Relaxed structures from a DFT study of these cases:
- an S vacancy with added H near the interface of amorphous Al2O3 on monolayer MoS2
- an S vacancy near the interface of amorphous Al2O3 on monolayer MoS2

They can include metastable forms and reference structures, such as a clean host or a free molecule. Learned potentials proposed many of the starting structures, and made any amorphous part.

A periodic cell (Al60H9Mo16O94S31, charge -2, net moment 1 μB), relaxed in r2SCAN+rVV10:
210
Lattice="12.6898 0 0 0 10.9897 0 0 0 19.6064" pbc="T T T"
S 3.69 7.219 1.403
S 3.679 1.723 1.528
S 6.848 1.751 1.547
S 2.071 4.453 1.496
S 5.259 4.478 1.508
S 11.6 4.492 1.537
S 6.873 7.246 1.508
S 9.996 7.25 1.549
S 0.454 7.255 1.47
S 2.102 9.959 1.522
S 5.302 10.001 1.485
S 8.448 10.004 1.538
S 0.479 1.736 1.617
S 10.018 1.754 1.561
S 8.422 4.497 1.554
S 11.568 9.99 1.563
Mo 2.068 6.339 2.953
Mo 5.254 6.364 3.007
Mo 3.768 9.007 2.997
Mo 2.106 0.802 3.088
Mo 5.262 0.808 3.087
Mo 8.428 0.834 3.108
Mo 11.593 0.818 3.128
Mo 0.504 3.594 3.109
Mo 3.665 3.572 3.068
Mo 6.831 3.582 3.099
Mo 10.019 3.594 3.108
Mo 8.416 6.331 3.103
Mo 11.608 6.337 3.075
Mo 0.483 9.038 3.07
Mo 6.861 9.08 3.075
Mo 10.01 9.08 3.118
H 3.519 7.172 3.908
S 3.678 1.732 4.625
S 11.615 4.533 4.634
S 2.122 4.581 4.604
S 5.215 4.561 4.614
S 0.571 7.222 4.617
S 6.773 7.257 4.649
S 2.158 9.874 4.568
S 5.251 9.917 4.643
S 0.523 1.735 4.665
S 6.823 1.744 4.663
S 10.015 1.761 4.661
S 8.415 4.499 4.663
S 10.018 7.242 4.658
S 8.42 9.991 4.665
S 11.624 9.965 4.665
H 2.043 10.701 6.544
H 8.303 7.024 6.761
H 8.839 1.56 6.921
H 3.164 2.3 7.285
O 11.357 3.48 7.308
O 2.21 2.629 7.365
O 2.216 10.918 7.48
O 11.638 6.52 7.729
O 8.504 6.901 7.705
O 10.521 9.119 7.72
O 12.27 0.634 7.822
O 9.316 1.528 7.756
O 4.705 2.058 7.798
O 0.711 8.875 7.887
Al 11.07 1.966 8.015
O 6.672 4.559 8.023
O 3.897 4.824 8.045
O 1.067 5.323 8.057
Al 1.252 1.333 8.236
Al 12.005 4.812 8.152
Al 10.219 7.505 8.185
Al 11.969 9.867 8.229
Al 0.722 7.114 8.28
O 2.718 7.578 8.302
Al 5.272 3.618 8.383
Al 2.266 4.1 8.382
Al 2.462 9.374 8.445
O 4.547 9.916 8.409
Al 7.126 6.086 8.597
O 5.623 7.154 8.564
Al 5.171 0.622 8.673
Al 3.97 6.441 8.732
O 6.831 1.089 9.143
O 0.465 2.745 9.248
Al 5.515 8.749 9.337
Al 8.577 1.424 9.402
O 2.27 1.107 9.687
O 10.66 1.927 9.773
O 11.571 4.722 9.886
O 10.099 7.157 9.896
O 0.211 7.275 10.005
O 12.014 9.931 10.035
O 2.689 3.813 10.075
O 5.284 3.43 10.195
O 6.865 9.346 10.243
O 2.127 9.65 10.226
O 9.303 10.982 10.173
O 7.576 6.192 10.315
O 4.83 0.575 10.482
O 3.731 6.176 10.497
Al 1.684 2.502 10.614
O 8.01 2.568 10.654
Al 11.804 3.062 10.651
Al 11.522 6.304 10.733
Al 11.058 0.259 10.781
O 4.622 8.594 10.849
Al 3.105 0.152 10.92
Al 6.2 1.934 10.851
Al 0.545 8.815 10.896
Al 4.024 4.474 11.095
Al 8.193 10.068 11.119
Al 8.938 7.106 11.311
O 12.478 1.181 11.384
Al 3.411 7.573 11.598
Al 5.598 9.949 11.734
O 0.561 3.309 11.817
Al 6.831 5.599 11.793
O 9.16 8.797 11.84
O 7.025 0.173 12.002
O 10.582 3.436 12.043
O 2.557 1.675 12.104
Al 8.841 3.115 12.073
O 10.222 6.153 12.089
O 1.75 7.925 12.115
O 5.303 4.983 12.325
O 12.563 5.707 12.269
O 12.05 8.43 12.341
O 3.879 10.354 12.389
O 10.558 10.808 12.513
O 5.834 2.287 12.625
O 2.895 4.367 12.603
O 7.7 4.304 12.677
O 7.746 6.782 12.743
Al 0.687 1.612 12.859
Al 10.537 9.102 13.039
Al 1.027 4.457 13.098
Al 10.956 4.877 13.079
Al 0.468 7.171 13.138
O 8.787 1.796 13.211
O 6.194 9.018 13.166
O 4.02 7.149 13.251
Al 7.053 1.244 13.62
Al 3.196 2.71 13.622
O 1.351 0.043 13.679
Al 10.296 1.058 13.708
Al 6.041 3.815 13.732
Al 3.094 10.804 13.833
Al 3.462 5.586 13.966
O 11.978 1.561 14.091
O 1.465 2.862 14.133
Al 8.123 5.696 14.092
O 1.604 5.877 14.13
Al 4.911 8.376 14.157
O 12.194 4.351 14.323
O 9.641 4.746 14.302
O 4.287 3.897 14.534
O 9.455 8.624 14.472
O 3.719 1.262 14.613
O 12.136 7.153 14.683
O 6.847 2.603 14.825
O 6.566 5.247 14.785
Al 7.492 9.139 14.758
O 6.946 10.895 14.803
O 3.654 9.488 14.893
O 11.678 9.761 14.911
Al 0.25 10.946 15.048
O 9.764 0.449 15.226
Al 12.582 2.822 15.395
O 6.032 8.258 15.495
Al 0.045 5.636 15.681
O 3.761 6.012 15.697
O 8.466 6.536 15.713
Al 10.103 7.138 15.787
Al 9.884 4.343 16.044
Al 12.547 8.375 15.999
Al 10.045 9.814 16.029
O 1.178 9.59 16.059
O 0.517 1.269 16.235
O 10.796 2.823 16.251
Al 4.086 1.403 16.364
Al 4.264 4.419 16.429
O 10.993 5.674 16.392
O 8.26 9.617 16.424
O 0.657 4.109 16.512
Al 2.887 9.526 16.482
Al 6.976 2.741 16.594
Al 7.051 5.482 16.57
Al 7.069 0.008 16.656
Al 9.841 1.399 16.704
O 0.986 6.967 16.654
O 3.3 2.917 16.768
O 8.302 4.114 16.773
O 10.902 8.35 16.773
O 5.73 1.294 16.864
O 5.849 4.081 17.018
Al 2.702 6.644 16.996
O 8.146 1.437 17.149
O 3.009 0.18 17.164
Al 5.579 8.079 17.191
O 3.651 8.159 17.304
O 10.58 10.985 17.478
Al 1.967 3.737 17.604
O 6.302 6.631 17.648
Al 1.37 0.766 17.675
O 5.967 9.773 17.704
O 2.951 5.145 17.866
H 11.339 10.815 18.07
H 5.597 10.136 18.522
O 0.371 10.662 18.534
O 1.505 2.323 18.568
H 1.053 2.302 19.447
H 0.623 10.252 19.369

A periodic cell (Al60H9Mo16O94S31, charge -1), relaxed in r2SCAN+rVV10:
210
Lattice="12.6898 0 0 0 10.9897 0 0 0 19.6064" pbc="T T T"
S 3.641 7.218 1.416
S 3.636 1.728 1.542
S 2.024 4.442 1.495
S 5.21 4.512 1.531
S 11.551 4.478 1.531
S 0.409 7.247 1.462
S 6.815 7.221 1.505
S 9.947 7.238 1.542
S 2.091 9.944 1.545
S 5.225 9.996 1.501
S 8.401 9.998 1.532
S 0.435 1.724 1.614
S 9.97 1.744 1.558
S 6.79 1.753 1.552
S 8.371 4.49 1.553
S 11.531 9.98 1.556
Mo 2.017 6.32 2.951
Mo 5.208 6.435 3.037
Mo 3.764 8.966 3.035
Mo 2.064 0.803 3.095
Mo 5.213 0.808 3.103
Mo 8.377 0.83 3.104
Mo 11.551 0.807 3.124
Mo 0.454 3.583 3.109
Mo 3.612 3.583 3.078
Mo 6.784 3.587 3.104
Mo 9.97 3.586 3.105
Mo 8.367 6.323 3.105
Mo 11.561 6.324 3.066
Mo 0.447 9.026 3.066
Mo 6.811 9.069 3.07
Mo 9.967 9.069 3.109
H 3.346 7.089 3.974
S 3.631 1.741 4.64
S 11.562 4.523 4.635
S 2.061 4.569 4.612
S 5.171 4.589 4.609
S 0.515 7.209 4.608
S 9.977 7.232 4.65
S 2.123 9.864 4.564
S 0.473 1.728 4.668
S 6.78 1.746 4.668
S 9.968 1.751 4.654
S 8.372 4.492 4.669
S 6.745 7.276 4.663
S 5.231 9.911 4.662
S 8.379 9.983 4.657
S 11.581 9.954 4.66
H 2 10.688 6.564
H 8.323 7.025 6.779
H 8.855 1.605 6.941
H 3.183 2.302 7.309
O 11.377 3.483 7.298
O 2.223 2.631 7.366
O 2.226 10.919 7.481
O 11.647 6.52 7.726
O 8.519 6.899 7.72
O 10.539 9.116 7.705
O 12.285 0.636 7.819
O 9.34 1.543 7.768
O 4.715 2.059 7.791
O 0.723 8.877 7.88
Al 11.098 1.978 8.038
O 6.675 4.566 8.008
O 3.903 4.825 8.047
O 1.079 5.326 8.056
Al 1.265 1.337 8.245
Al 12.017 4.814 8.161
Al 10.235 7.508 8.201
Al 11.98 9.868 8.236
Al 0.736 7.117 8.291
O 2.729 7.58 8.303
Al 5.282 3.62 8.392
Al 2.273 4.099 8.394
O 4.559 9.92 8.407
Al 2.476 9.376 8.456
Al 7.133 6.085 8.611
O 5.633 7.156 8.564
Al 5.182 0.627 8.682
Al 3.98 6.441 8.741
O 6.843 1.097 9.14
O 0.472 2.749 9.247
Al 5.526 8.751 9.341
Al 8.589 1.429 9.412
O 2.286 1.111 9.688
O 10.676 1.932 9.788
O 11.579 4.726 9.891
O 10.112 7.165 9.907
O 0.22 7.28 10.008
O 12.022 9.932 10.037
O 2.697 3.811 10.083
O 5.295 3.432 10.198
O 6.875 9.352 10.244
O 2.135 9.655 10.23
O 9.317 10.985 10.176
O 7.586 6.191 10.325
O 4.84 0.578 10.485
O 3.739 6.176 10.503
Al 1.689 2.5 10.623
O 8.021 2.573 10.661
Al 11.811 3.071 10.668
Al 11.533 6.308 10.746
Al 11.072 0.262 10.79
O 4.63 8.596 10.85
Al 3.115 0.156 10.928
Al 6.213 1.935 10.862
Al 0.555 8.818 10.905
Al 4.033 4.474 11.104
Al 8.203 10.073 11.122
Al 8.947 7.11 11.323
O 12.5 1.178 11.387
Al 3.421 7.574 11.604
Al 5.609 9.953 11.736
O 0.57 3.313 11.823
Al 6.839 5.603 11.805
O 9.167 8.802 11.848
O 7.033 0.181 12.001
O 2.565 1.674 12.11
Al 8.85 3.12 12.084
O 10.591 3.44 12.054
O 10.231 6.155 12.098
O 1.76 7.928 12.119
O 5.312 4.984 12.333
O 12.573 5.71 12.274
O 12.059 8.432 12.345
O 3.89 10.355 12.393
O 10.571 10.811 12.519
O 5.842 2.291 12.633
O 2.905 4.366 12.611
O 7.708 4.307 12.689
O 7.754 6.786 12.754
Al 0.699 1.611 12.868
Al 10.546 9.104 13.045
Al 1.037 4.46 13.105
Al 10.964 4.882 13.089
Al 0.479 7.174 13.144
O 8.796 1.798 13.219
O 6.205 9.023 13.167
O 4.029 7.15 13.256
Al 7.062 1.247 13.625
Al 3.207 2.712 13.626
O 1.361 0.043 13.691
Al 10.304 1.06 13.714
Al 6.054 3.817 13.739
Al 3.105 10.804 13.837
Al 3.471 5.588 13.971
O 11.988 1.561 14.099
O 1.475 2.863 14.139
Al 8.131 5.7 14.103
O 1.615 5.879 14.137
Al 4.923 8.379 14.155
O 12.203 4.355 14.329
O 9.65 4.752 14.313
O 4.299 3.897 14.541
O 9.467 8.626 14.481
O 3.73 1.262 14.618
O 12.147 7.158 14.689
O 6.855 2.603 14.836
O 6.575 5.248 14.8
Al 7.503 9.138 14.758
O 6.958 10.895 14.805
O 3.663 9.486 14.897
O 11.691 9.763 14.92
Al 0.255 10.955 15.055
O 9.775 0.449 15.233
Al 12.59 2.828 15.398
O 6.045 8.247 15.491
Al 0.055 5.642 15.685
O 3.771 6.008 15.708
O 8.476 6.539 15.726
Al 10.114 7.141 15.794
Al 12.556 8.381 16.003
Al 10.053 9.814 16.036
Al 9.896 4.348 16.053
O 1.183 9.605 16.09
O 0.527 1.277 16.245
O 10.807 2.827 16.259
Al 4.101 1.406 16.363
Al 4.288 4.415 16.419
O 11.005 5.678 16.402
O 8.267 9.617 16.431
O 0.666 4.114 16.517
Al 2.897 9.526 16.483
Al 6.991 2.747 16.602
Al 7.066 5.489 16.583
Al 7.084 0.013 16.652
Al 9.852 1.403 16.707
O 0.998 6.974 16.66
O 3.318 2.921 16.773
O 8.316 4.119 16.789
O 10.913 8.354 16.783
O 5.742 1.295 16.879
O 5.864 4.086 17.037
Al 2.712 6.643 17.001
O 3.03 0.179 17.178
O 8.158 1.44 17.158
Al 5.592 8.079 17.184
O 3.663 8.161 17.314
O 10.584 0 17.491
Al 1.982 3.744 17.594
Al 1.389 0.768 17.671
O 6.321 6.642 17.669
O 5.976 9.779 17.697
O 2.951 5.154 17.89
H 11.349 10.824 18.076
H 5.482 10.204 18.409
O 1.535 2.329 18.574
O 0.379 10.71 18.578
H 0.667 10.21 19.346
H 1.023 2.32 19.412

A periodic cell (Al60H9Mo16O94S31, charge -1), relaxed in r2SCAN+rVV10:
210
Lattice="12.6898 0 0 0 10.9897 0 0 0 19.6064" pbc="T T T"
S 3.621 7.183 1.424
S 2.004 4.404 1.517
S 11.534 4.443 1.542
S 5.186 4.478 1.543
S 0.392 7.21 1.468
S 6.795 7.187 1.514
S 9.928 7.205 1.55
S 2.071 9.911 1.549
S 5.207 9.964 1.506
S 8.382 9.967 1.539
S 0.419 1.695 1.619
S 3.616 1.697 1.55
S 6.771 1.721 1.56
S 9.951 1.712 1.567
S 8.351 4.456 1.563
S 11.512 9.949 1.562
Mo 1.999 6.285 2.961
Mo 5.187 6.403 3.047
Mo 3.746 8.933 3.039
Mo 2.044 0.769 3.102
Mo 5.194 0.775 3.11
Mo 8.357 0.797 3.113
Mo 11.533 0.776 3.131
Mo 0.435 3.549 3.124
Mo 3.591 3.548 3.094
Mo 6.763 3.554 3.115
Mo 9.949 3.552 3.115
Mo 8.348 6.29 3.114
Mo 11.542 6.291 3.075
Mo 0.427 8.992 3.07
Mo 6.793 9.036 3.076
Mo 9.948 9.037 3.115
H 3.329 7.055 3.983
S 3.611 1.703 4.648
S 2.041 4.537 4.628
S 11.542 4.492 4.644
S 5.152 4.557 4.621
S 0.497 7.178 4.614
S 2.103 9.827 4.565
S 0.455 1.692 4.677
S 6.76 1.712 4.676
S 9.946 1.716 4.665
S 8.351 4.46 4.678
S 6.726 7.245 4.671
S 9.959 7.202 4.656
S 5.212 9.877 4.668
S 11.564 9.921 4.664
S 8.36 9.951 4.664
H 2.026 10.653 6.54
H 8.309 7.01 6.764
H 9.008 1.829 7.01
H 3.191 2.321 7.292
O 11.362 3.5 7.333
O 2.225 2.629 7.356
O 2.271 10.9 7.449
O 11.642 6.575 7.692
O 8.504 6.896 7.708
O 10.53 9.145 7.667
O 12.33 0.634 7.828
O 9.424 1.6 7.847
O 4.706 2.033 7.781
O 0.741 8.888 7.859
O 6.64 4.549 8.016
Al 11.204 2.005 8.136
O 3.85 4.784 8.1
Al 11.993 4.881 8.106
O 1.062 5.333 8.056
Al 1.321 1.305 8.216
Al 10.217 7.544 8.177
Al 11.986 9.865 8.209
Al 0.757 7.134 8.281
O 2.724 7.565 8.298
Al 5.243 3.599 8.393
Al 2.506 9.368 8.448
O 4.543 9.883 8.428
Al 2.196 4.055 8.46
Al 7.119 6.07 8.598
O 5.611 7.128 8.58
Al 5.15 0.601 8.681
Al 3.953 6.41 8.756
O 6.82 1.061 9.122
O 0.489 2.757 9.218
Al 8.538 1.388 9.392
Al 5.526 8.722 9.363
O 2.344 1.093 9.658
O 11.567 4.822 9.845
O 10.843 1.921 9.904
O 10.101 7.214 9.889
O 0.24 7.301 9.997
O 12.013 9.894 10.001
O 2.629 3.759 10.148
O 9.354 0.026 10.167
O 5.254 3.386 10.194
O 6.891 9.336 10.241
O 2.159 9.639 10.226
O 7.597 6.186 10.305
O 4.852 0.538 10.497
O 3.701 6.157 10.518
Al 1.621 2.386 10.642
O 8.016 2.562 10.63
Al 11.79 3.252 10.645
Al 11.529 6.392 10.739
Al 11.2 0.279 10.8
Al 3.121 0.134 10.941
Al 6.197 1.917 10.854
O 4.652 8.56 10.887
Al 0.573 8.841 10.895
Al 3.995 4.447 11.104
Al 8.231 10.087 11.093
Al 8.937 7.138 11.309
O 0.123 0.93 11.382
Al 3.421 7.553 11.631
Al 5.627 9.941 11.744
O 0.497 3.244 11.831
Al 6.838 5.602 11.777
O 9.173 8.824 11.847
O 7.055 0.169 11.995
O 10.566 3.515 12.014
O 2.608 1.665 12.131
Al 8.846 3.115 12.052
O 10.237 6.212 12.092
O 1.762 7.929 12.135
O 12.571 5.699 12.247
O 5.317 4.963 12.29
O 12.054 8.418 12.316
O 3.905 10.339 12.416
O 10.631 10.832 12.497
O 5.866 2.275 12.623
O 2.876 4.378 12.634
O 7.711 4.307 12.671
O 7.743 6.789 12.733
Al 0.744 1.543 12.902
Al 10.558 9.118 13.033
Al 1.006 4.43 13.09
Al 10.952 4.923 13.08
Al 0.462 7.167 13.131
O 8.821 1.801 13.197
O 6.212 9.016 13.182
O 4.015 7.129 13.31
Al 7.084 1.241 13.617
Al 3.21 2.701 13.613
Al 10.32 1.052 13.71
Al 6.085 3.812 13.692
O 1.412 0.032 13.77
Al 3.149 10.815 13.87
Al 3.396 5.591 14.009
O 12.001 1.552 14.08
O 1.481 2.852 14.133
Al 8.121 5.72 14.094
O 1.563 5.876 14.139
Al 4.922 8.387 14.167
O 12.188 4.341 14.305
O 9.646 4.783 14.302
O 4.336 3.882 14.49
O 9.463 8.647 14.464
O 3.747 1.286 14.651
O 12.095 7.144 14.666
O 6.881 2.611 14.818
O 6.567 5.249 14.794
Al 7.502 9.135 14.758
O 6.956 10.898 14.802
O 3.679 9.494 14.931
O 11.704 9.749 14.901
Al 0.272 10.93 15.092
O 9.777 0.433 15.217
Al 12.599 2.82 15.386
O 6.041 8.237 15.5
Al 0.063 5.633 15.666
O 8.478 6.562 15.707
O 3.661 5.883 15.796
Al 10.14 7.121 15.756
Al 9.917 4.337 16.032
Al 12.549 8.367 15.997
Al 10.043 9.796 16.024
O 1.172 9.599 16.132
O 10.812 2.811 16.231
O 0.513 1.276 16.254
Al 4.406 4.338 16.271
Al 4.091 1.427 16.405
O 11.016 5.662 16.396
O 8.258 9.617 16.43
O 0.684 4.105 16.482
Al 2.891 9.523 16.509
Al 7.077 0.013 16.649
Al 7.028 2.746 16.587
Al 7.101 5.502 16.582
O 0.972 6.986 16.623
Al 9.864 1.388 16.692
O 3.353 2.995 16.809
O 8.343 4.124 16.772
O 10.903 8.342 16.765
O 5.747 1.311 16.876
O 5.911 4.083 17.036
O 8.171 1.434 17.145
Al 2.654 6.618 17.104
O 3.014 0.195 17.193
Al 5.583 8.072 17.193
O 3.652 8.138 17.315
O 10.592 10.974 17.472
Al 1.977 3.807 17.627
Al 1.369 0.785 17.691
O 6.334 6.64 17.665
O 5.957 9.78 17.692
H 11.347 10.81 18.07
O 2.686 5.266 18.164
H 5.503 10.189 18.439
O 1.532 2.352 18.566
O 0.36 10.731 18.601
H 1.051 2.349 19.42
H 0.65 10.222 19.363

A periodic cell (Al60H9Mo16O94S31, charge -1), relaxed in r2SCAN+rVV10:
210
Lattice="12.6898 0 0 0 10.9897 0 0 0 19.6064" pbc="T T T"
S 3.718 7.196 1.415
S 3.711 1.699 1.504
S 2.089 4.45 1.506
S 5.317 4.454 1.498
S 0.552 7.198 1.519
S 2.101 9.968 1.492
S 5.341 9.978 1.479
S 0.493 1.73 1.624
S 6.893 1.73 1.551
S 10.047 1.722 1.573
S 8.462 4.47 1.57
S 11.636 4.47 1.561
S 6.851 7.191 1.551
S 10.033 7.216 1.563
S 8.468 9.956 1.559
S 11.598 9.951 1.578
Mo 2.235 6.238 3.024
Mo 5.169 6.225 3.046
Mo 3.73 9.046 2.953
Mo 2.131 0.791 3.078
Mo 5.292 0.792 3.074
Mo 8.457 0.798 3.118
Mo 11.624 0.787 3.137
Mo 3.709 3.539 3.052
Mo 0.543 3.577 3.134
Mo 6.862 3.557 3.116
Mo 10.054 3.561 3.128
Mo 8.446 6.294 3.115
Mo 11.648 6.306 3.092
Mo 0.548 9.037 3.074
Mo 6.856 9.049 3.087
Mo 10.039 9.038 3.135
H 3.727 7.498 3.968
S 3.71 1.707 4.615
S 0.648 7.182 4.599
S 6.758 7.185 4.619
S 2.18 9.887 4.574
S 5.242 9.916 4.614
S 0.553 1.712 4.67
S 6.853 1.711 4.666
S 10.048 1.722 4.674
S 2.203 4.504 4.655
S 5.216 4.475 4.663
S 8.449 4.471 4.683
S 11.648 4.511 4.66
S 10.051 7.207 4.676
S 8.434 9.946 4.676
S 11.662 9.93 4.674
H 1.996 10.699 6.562
H 8.318 6.98 6.759
H 8.82 1.599 6.935
H 3.168 2.3 7.306
O 11.354 3.485 7.294
O 2.208 2.63 7.362
O 2.207 10.924 7.483
O 11.632 6.521 7.717
O 8.505 6.891 7.706
O 10.522 9.117 7.694
O 12.263 0.641 7.81
O 9.312 1.545 7.759
O 4.697 2.06 7.785
O 0.706 8.879 7.87
Al 11.07 1.977 8.025
O 6.659 4.566 7.998
O 3.887 4.828 8.038
O 1.062 5.326 8.042
Al 1.243 1.341 8.242
Al 12 4.814 8.155
Al 10.218 7.509 8.188
Al 11.963 9.871 8.226
Al 0.719 7.118 8.28
O 2.711 7.581 8.294
Al 5.265 3.622 8.383
Al 2.258 4.102 8.385
Al 2.458 9.377 8.449
O 4.542 9.921 8.398
Al 7.116 6.085 8.601
O 5.617 7.158 8.556
Al 5.163 0.628 8.675
Al 3.963 6.443 8.734
O 6.823 1.1 9.134
O 0.453 2.754 9.24
Al 5.508 8.753 9.334
Al 8.569 1.433 9.405
O 2.262 1.115 9.686
O 10.653 1.935 9.776
O 11.561 4.729 9.883
O 10.093 7.169 9.895
O 0.202 7.283 9.998
O 12.004 9.937 10.027
O 2.679 3.816 10.074
O 5.276 3.436 10.19
O 6.856 9.354 10.236
O 2.116 9.657 10.222
O 9.296 10.988 10.167
O 7.568 6.194 10.315
O 4.82 0.58 10.478
O 3.721 6.18 10.494
Al 1.671 2.508 10.616
O 8.001 2.577 10.653
Al 11.791 3.071 10.658
Al 11.514 6.312 10.736
Al 11.051 0.264 10.78
O 4.611 8.6 10.842
Al 3.095 0.159 10.921
Al 6.193 1.939 10.854
Al 0.536 8.821 10.895
Al 4.015 4.479 11.096
Al 8.184 10.076 11.114
Al 8.928 7.114 11.312
O 12.475 1.185 11.379
Al 3.402 7.579 11.596
Al 5.588 9.957 11.728
O 0.55 3.317 11.815
Al 6.82 5.608 11.795
O 9.149 8.805 11.838
O 7.013 0.185 11.993
O 10.571 3.444 12.044
O 2.545 1.679 12.104
Al 8.829 3.125 12.075
O 10.211 6.16 12.086
O 1.741 7.932 12.11
O 5.293 4.989 12.323
O 12.553 5.715 12.265
O 12.04 8.436 12.335
O 3.869 10.358 12.386
O 10.551 10.815 12.509
O 5.821 2.295 12.624
O 2.885 4.372 12.602
O 7.687 4.312 12.68
O 7.735 6.791 12.744
Al 0.678 1.616 12.859
Al 10.526 9.107 13.036
Al 1.016 4.465 13.096
Al 10.944 4.886 13.079
Al 0.458 7.178 13.135
O 8.775 1.802 13.209
O 4.009 7.155 13.249
O 6.185 9.027 13.159
Al 7.042 1.252 13.616
Al 3.186 2.716 13.619
O 1.34 0.048 13.683
Al 10.284 1.065 13.703
Al 6.034 3.821 13.729
Al 3.084 10.809 13.83
Al 3.449 5.594 13.963
O 11.967 1.566 14.09
O 1.454 2.869 14.131
Al 8.11 5.706 14.094
O 1.593 5.885 14.129
Al 4.902 8.385 14.148
O 12.182 4.36 14.319
O 9.629 4.758 14.302
O 4.28 3.902 14.531
O 9.447 8.63 14.472
O 3.708 1.267 14.612
O 12.127 7.164 14.679
Al 7.482 9.143 14.75
O 6.835 2.609 14.826
O 6.554 5.253 14.791
O 6.935 10.9 14.796
O 3.641 9.491 14.89
O 11.671 9.769 14.912
Al 0.235 10.962 15.048
O 9.753 0.454 15.221
Al 12.568 2.834 15.388
O 6.023 8.254 15.484
Al 0.034 5.649 15.675
O 3.747 6.01 15.701
O 8.454 6.545 15.717
Al 10.092 7.147 15.785
Al 9.875 4.354 16.042
Al 12.535 8.387 15.994
Al 10.032 9.821 16.027
O 1.161 9.612 16.087
O 0.506 1.286 16.235
O 10.786 2.833 16.247
Al 4.08 1.41 16.357
Al 4.271 4.419 16.406
O 10.984 5.684 16.392
O 8.246 9.623 16.421
O 0.644 4.121 16.506
Al 2.877 9.532 16.478
Al 7.062 0.018 16.643
Al 6.971 2.752 16.592
Al 7.046 5.494 16.574
Al 9.83 1.409 16.695
O 0.976 6.981 16.65
O 3.298 2.928 16.763
O 8.296 4.124 16.779
O 10.892 8.36 16.774
O 5.721 1.301 16.87
O 5.844 4.09 17.028
Al 2.69 6.648 16.995
O 8.137 1.445 17.147
O 3.007 0.186 17.172
Al 5.571 8.083 17.178
O 3.64 8.165 17.307
O 10.56 0.006 17.481
Al 1.96 3.751 17.58
Al 1.367 0.778 17.662
O 6.297 6.644 17.659
O 5.954 9.783 17.686
O 2.925 5.16 17.888
H 11.332 10.838 18.06
H 5.501 10.191 18.434
O 1.517 2.34 18.565
O 0.339 10.736 18.566
H 0.607 10.2 19.316
H 1.016 2.324 19.41
